First-principles data

1. amorphous InGaZnO_x (In/Ga/Zn molar ratio 1/4/1), Ga atom (bonded to 4 O at 1.82 to 1.87 Å), pristine, quenched model 5: r²SCAN (remark: such values missed their lab check; a learned potential made the glass) quadrupole interaction constant C_Q of the ⁷¹Ga nucleus 20.7 MHz, asymmetry parameter η of the electric field gradient tensor 0.47
2. amorphous InGaZnO_x (In/Ga/Zn molar ratio 2/3/1), Ga atom (bonded to 4 O at 1.82 to 1.91 Å) (the higher in coupling of 2 such), pristine, quenched model 7: r²SCAN (remark: such values missed their lab check; a learned potential made the glass; the sign means little, as η is near 1) quadrupole interaction constant C_Q of the ⁷¹Ga nucleus 24.6 MHz, asymmetry parameter η of the electric field gradient tensor 0.90
3. amorphous ternary oxide containing gallium and zinc in a mole ratio of 2 to 1, Ga atom (with a share of the trapped electrons; neighbours O at 1.86, 1.87 and 1.92 Å; nearest metal Ga at 2.43 Å; 2.77 Å from the defect) at an O vacancy (charge 0; the missing O was bonded to 3 Ga; nearest metals Ga at 1.4 Å, Ga at 2.2 Å, Ga at 2.8 Å, Zn at 3.3 Å and Ga at 3.3 Å): HSE06 on r2SCAN geometries (remark: such values missed their lab check; a learned potential made the glass) quadrupole interaction constant C_Q of the ⁷¹Ga nucleus -21.6 MHz, asymmetry parameter η of the electric field gradient tensor 0.70
4. amorphous ternary oxide containing indium and gallium in a mole ratio of 1 to 5, Ga atom (bonded to 4 O; to 5 O without the defect; 2.13 Å from the defect) at an O vacancy (charge +2; the missing O was bonded to 3 Ga; nearest metals Ga at 2.1 Å, Ga at 2.3 Å, Ga at 2.7 Å, Ga at 2.7 Å and Ga at 3.8 Å): LAK on r2SCAN geometries (remark: such values missed their lab check; a learned potential made the glass) quadrupole interaction constant C_Q of the ⁷¹Ga nucleus -19.3 MHz
5. amorphous InGaZnO_x (In/Ga/Zn molar ratio 1/1/4), Ga atom (bonded to 4 O; 3.80 Å from the defect) at an O vacancy holding one H (charge -1; as H on metal; the missing O was bonded to 1 In and 2 Zn; nearest metals Zn at 1.6 Å, Zn at 1.8 Å, In at 1.8 Å, In at 2.8 Å and Zn at 2.8 Å): LAK on r2SCAN geometries (remark: such values missed their lab check; a learned potential made the glass; metals trap two of the electrons, and in HSE06 such forms are almost never as stable as charge +1) quadrupole interaction constant C_Q of the ⁷¹Ga nucleus 15.5 MHz
6. amorphous ternary oxide containing indium and gallium in a mole ratio of 1 to 2, Ga atom (bonded to 4 O at 1.82 to 1.89 Å), pristine, quenched model 7: HSE06 on r2SCAN geometries (remark: such values missed their lab check; a learned potential made the glass) quadrupole interaction constant C_Q of the ⁷¹Ga nucleus -15.3 MHz
7. amorphous ternary oxide containing indium and gallium in a mole ratio of 2 to 1, Ga atom (bonded to 4 O; 3.39 Å from the defect) at interstitial H (charge -1; as H on metal; nearest metals In at 1.7 Å, In at 2.7 Å, In at 2.9 Å, In at 3.3 Å and In at 3.4 Å): r²SCAN (remark: such values missed their lab check; a learned potential made the glass; usually not the lowest form at this charge; includes a lasting rearrangement of the glass) quadrupole interaction constant C_Q of the ⁷¹Ga nucleus -16.1 MHz, asymmetry parameter η of the electric field gradient tensor 0.19
8. amorphous ternary oxide containing gallium and zinc in a mole ratio of 1 to 1, Ga atom (bonded to 4 O; 2.92 Å from the defect) at interstitial H (charge +1; as a hydroxyl; nearest metals Zn at 2.3 Å, Ga at 2.6 Å, Ga at 2.6 Å, Zn at 2.6 Å and Zn at 2.7 Å): LAK on r2SCAN geometries (remark: such values missed their lab check; a learned potential made the glass) quadrupole interaction constant C_Q of the ⁷¹Ga nucleus 9.9 MHz